Computed values

Crystal & Space group & Case & Method & Remark & ΔE relative to the Cm ordered structure (50% unlike pairs) [meV atom⁻¹] \\
\hline
Ag2CdSiSeTe3 & #8 & P1 ordering, 50% unlike pairs & PET-OMAD-S (machine-learned potential) & doubtful: a label or description may not fit the structure that was computed & -0.008 \\
Sn2SSe3 & #8 & Cm ordering, 46% unlike pairs & optB88-vdW & doubtful: it includes the strain energy of another functional's geometry & 0.154 \\
Li3AsSSe3 & #9 & - & mBEEF & doubtful: it includes the strain energy of another functional's geometry & 214.4 \\
Si2GeC3 & #8 & Cm ordering, 33% unlike pairs & DFT-HSE06 & doubtful: it includes the strain energy of another functional's geometry & 6.886 \\
MgAg2SnTe3Se & #40 & - & DFT-r2SCAN & - & 4.370 \\
Li2PbGeS3Se & #9 & - & rSCAN & doubtful: it includes the strain energy of another functional's geometry & 0.553 \\
BaMg2AsBi & #8 & Cm ordering, 61% unlike pairs & DFT-HSE06 & - & -9.074 \\
Cu2ZnSiS3Te & Cc & - & vdW-DF2 & doubtful: it includes the strain energy of another functional's geometry & 21.70 \\